| crystal | system | method | remark | result |
|---|---|---|---|---|
| cyclo[CCHCH2CHCCHCH2CH]* on Pt(111) | - | rev-vdW-DF2 | - | net Bader charge on the adsorbate -0.01 e; work function change on adsorption (one adsorbate per 1.29 nm²) -1.19 eV; highest harmonic wavenumber of the adsorbate 2984 cm-1 |
| CHOH adsorbed on Ir(211) precovered with 1.6 hfac per nm² | 1.82 nm² cell, hfac: hexafluoroacetylacetonate | rev-vdW-DF2 | - | net Bader charge on the adsorbate -0.02 e; work function change on adsorption -0.04 eV; highest harmonic wavenumber of the adsorbate 3508 cm-1 |
| SiMe3(NMe2) adsorbed on bare amorphous HfO2 | coverage 0.84 per nm², intact | r2SCAN+rVV10 | one small patch, and a learned potential made the glass | net Bader charge on the adsorbate 0.08 e; vacuum level shift on adsorption -0.83 eV |
| NH2 on CH2CHCH2-precovered Rh(211) (2.8 CH2CHCH2/nm²) | 1.07 nm² cell | rev-vdW-DF2 | - | net Bader charge on the adsorbate -0.29 e; work function change on adsorption -0.26 eV; highest harmonic wavenumber of the adsorbate 3429 cm-1 |
| MoO2(acac)2 on Mo(321) with 5.4 Al/nm² preadsorbed | 1.67 nm² cell, acac: acetylacetonate | rev-vdW-DF2 | - | net Bader charge on the adsorbate -4.26 e; work function change on adsorption -0.96 eV; highest harmonic wavenumber of the adsorbate 3112 cm-1 |
| CH3 adsorbed on a MnP-type RhSi(011) slab (axes b < a < c), Si-terminated and precovered with 8.8 Cl per nm² | 1.58 nm² cell | rev-vdW-DF2 | - | net Bader charge on the adsorbate -0.57 e; work function change on adsorption -0.12 eV; highest harmonic wavenumber of the adsorbate 3062 cm-1 |